First-principles data

Formula & Space group & Case & Functional & Remark & Result & lab value \\
\hline
monoclinic Pd2Ni3In2 & C2/m & - & TASK & - & density of states within about 0.2 eV of the Fermi level 0.611 states/eV per atom & - \\
monoclinic BeSb2 & P21/c & at 5 GPa & DFT-PBEsol & doubtful & mean electron effective mass 0.21 electron masses & - \\
Cd2Zn5S4Se3 & R3m & - & DFT (r2SCAN) & - & mean electron effective mass 0.15 electron masses & - \\
tetragonal Na2TeO4 (sodium tellurate) & I4/mmm & - & RPA@r²SCAN & doubtful: it includes the strain energy of another functional's geometry & formation energy -1.53 eV per atom & Na2TeO4 (phase not stated): formation enthalpy = -313 kcal/mol (298 K) \\
FeN3O3Br & P63mc & - & DFT (LDA) & - & theoretical band gap 1.23 eV & - \\
monoclinic C6H14N4O6 & P21/c & +1.5% biaxial strain in the (100) plane & r²SCANh & - & theoretical band gap 4.41 eV & - \\
trigonal SnMn2F6 & P-31m & - & PBEsol+SOC & - & largest spin moment on one atom 4.545 μB; largest orbital moment on one atom, in size 0.002 μB & - \\
orthorhombic Cu4InGaAl2S8 & Amm2 & -1% uniaxial strain along [100] & DFT-PBEsol & - & volume 18.8 Å³ per atom & - \\